HISS gives interstitial Ga near the a-SiO2/a-InGaZnO4 interface (model 2) (0.5 Å into the amorphous InGaZnO4 from interface 2, bonded to 5 O at charge +3, bonded to 1 In + 3 O at charge +1) (remark: one site in one model; shallow levels aren't counted; includes a wider rearrangement of the stack; the defect moves or rebonds away from this site; its depth differs with its charge) a stable charge with the Fermi level at the VBM of amorphous InGaZnO4 of 3 e and a stable charge with the Fermi level at the CBM of amorphous InGaZnO4 of 1 e.